Simulation summary

According to r²SCAN, amorphous 38ZrO2-35HfO2-27TiO2 (mol%) (remark: a learned potential made the glass) has a static dielectric constant of 24.8. According to r²SCAN+rVV10, amorphous 41.8La2O3-58.2SiO2 (mol%) (remark: a learned potential made the glass) has a density of 5.056 g/cm³, a Young's modulus of 71.9 GPa, a mean coordination of the cations of 5.94, a mean bond length of 2.276 Å and a formation energy of -3.50 eV/atom. At the r²SCAN level, amorphous Fe68P25B7 alloy (remark: a learned potential made the glass) shows a density of 6.794 g/cm³, a mean coordination of 11.4, a mean bond length of 2.495 Å and a formation energy of -0.130 eV/atom. According to r²SCAN, amorphous Zn79In13Sn8 oxide (remark: a learned potential made the glass) has a static dielectric constant of 13.9. At the HSE06 level, a-As42Te58 (remark: a learned potential made the glass) shows a calculated gap without tail states of 1.31 eV. According to r²SCAN, amorphous 30.7Al2O3-47.1CaO-22.2SiO2 (mol%) (remark: a learned potential made the glass) has a static dielectric constant of 9.41. At the r²SCAN with HSE06's shift level, amorphous Hf48Si25Zr17Al10 oxide (remark: a learned potential made the glass) shows a calculated Tauc gap of 5.59 eV and a refractive index at 633 nm of 1.906. According to r²SCAN, a-As21Se79 (remark: a learned potential made the glass) has a static dielectric constant of 8.81.